First-principles data

When Co2ZrGe (space group Pnma) is calculated with r²SCAN, the modulus of elasticity in shear is 57 GPa and the modulus of elasticity is 152 GPa.

When alpha-SnS is calculated with r2SCAN+rVV10, the modulus of elasticity in shear is 22 GPa and the modulus of elasticity is 54 GPa. In experiments on SnS (Pnma), the shear modulus is 14.5 GPa (ultrasonic pulse echo) and the Young's modulus is 39.6 GPa (ultrasonic pulse echo).

When tetragonal Zr2Cu2GeSi (space group I4mm) is calculated with r²SCAN, the modulus of elasticity in shear is 92 GPa and the modulus of elasticity is 228 GPa.

When triclinic ordered Ga0.5Al0.5Te (space group P-1) is calculated with r2SCAN+rVV10, the modulus of elasticity in shear is 14 GPa and the modulus of elasticity is 34 GPa.